crystal; space group; case; experiment; method; remark; ΔEf [eV]
C54 titanium disilicide; Fddd, No. 70; neutral B at an interstitial site, supercell size: 36 atoms, chemical potential limit: Si-rich; -; optB86b-vdW; doubtful: it includes the strain energy of another functional's geometry; 0.83
ScTaCo2; P4/mmm, No. 123; neutral H at an interstitial site, supercell size: 32 atoms, reference: pure elements; -; r²SCAN; doubtful: it includes the strain energy of another functional's geometry; -0.58
CoNiGe2; Pmn21, No. 31; neutral antisite Ni on the Co sublattice, supercell size: 32 atoms, reference: pure elements; -; GGA-PBE; -; -0.24
Pt10GaAlP2; Pmmm, No. 47; neutral antisite Al on the Pt sublattice (site 4 of 4), supercell size: 28 atoms, reference: pure elements; -; SevenNet-0 (machine-learned potential); -; -1.48
Nb2CAs MAX phase; P63/mmc; neutral As vacancy, 32-atom cell, from the pure elements; -; r2SCAN+rVV10; -; 2.64
GeSi3O8; Cmmm; neutral Li interstitial, 24-atom cell, from the pure elements; -; GGA-PBE; -; 2.45
Sb4Se3Te3; P1, No. 1; neutral antisite Te on the Sb sublattice (site 2 of 4), supercell size: 30 atoms, reference: pure elements; -; optB88-vdW; doubtful: it includes the strain energy of another functional's geometry; 1.06
Mg5ZnO6; Amm2; neutral Mg vacancy (site 2 of 5), 48-atom cell, from the pure elements; -; GGA-PBEsol; -; 8.10
CdTiPAs; R3m; neutral Ti vacancy, under +1% of biaxial strain in the (0001) plane (on the ordered crystal's own axes), 32-atom cell, from the pure elements; -; GGA-PBE; doubtful: it includes the strain energy of another functional's geometry; 2.21
Sr2HfTiO6; I4/m; neutral Sr vacancy, 30-atom cell, from the pure elements; -; MACE-MPA-0 (machine-learned potential); -; 8.03
LiIn; Pm-3m, No. 221; neutral antisite Li on the In sublattice, supercell size: 32 atoms, chemical potential limit: In-rich; -; GGA-PBE; -; 0.71
LuThAl6; P-6m2, No. 187; neutral He at an interstitial site, supercell size: 24 atoms, reference: pure elements; -; r2SCAN+SOC; doubtful: it includes the strain energy of another functional's geometry; 3.12
InGa3N4; P3m1, No. 156; neutral Ga monovacancy (site 3 of 3), supercell size: 32 atoms, reference: pure elements; -; SevenNet-0 (machine-learned potential); -; 6.67
BaPtSi3; I4mm; neutral C interstitial, 25-atom cell, from the pure elements; -; r2SCAN+rVV10; doubtful: it includes the strain energy of another functional's geometry; 1.28
YInV2O8; I-4, No. 82; neutral O monovacancy (3-fold site), supercell size: 24 atoms, reference: pure elements; -; r²SCAN; -; 4.70
Ga2SeS; P-6m2, No. 187; neutral Se monovacancy, supercell size: 32 atoms, reference: pure elements; -; PBE+D3(BJ); -; 2.67
TiP-type hafnium phosphide; P63/mmc, No. 194; neutral Hf monovacancy, supercell size: 32 atoms, chemical potential limit: Hf-rich; -; GGA-PBEsol; -; 3.64
InGa5Te6; Cm, No. 8; neutral Ga monovacancy (site 5 of 5), supercell size: 36 atoms, reference: pure elements; -; optB88-vdW; doubtful: it includes the strain energy of another functional's geometry; 1.85
Ge3Si3N8; R-3m; neutral Si-on-Ge antisite (4-fold site), 28-atom cell, from the pure elements; -; GGA-PBE; -; -1.73
HfZr2TiN4; Pmm2, No. 25; neutral N monovacancy (site 2 of 4), supercell size: 32 atoms, reference: pure elements; -; GGA-PBEsol; -; 3.47
fcc cobalt; -; neutral monovacancy, supercell size: 27 atoms, reference: pure elements; Co (fcc, Fm-3m): vacancy formation energy 1.25 eV (polycrystal, 833 to 1333 K, inferred from quenched-in internal friction, attribution to single vacancies uncertain, quenching); GGA-PBEsol; -; 2.01
Ge3N4; I-43d; neutral Ge vacancy, 28-atom cell, Ge-rich; -; GGA-PBE; -; 7.50
HfTaNbC3; I4mm, No. 107; neutral O at an interstitial site, supercell size: 30 atoms, reference: pure elements; -; GGA-PBEsol; -; 1.46
Sr2Ni2SiGe; Pmm2; neutral Ni vacancy (next to 1 Ge and 2 Si), 24-atom cell, from the pure elements; -; GGA-PBEsol; -; 1.06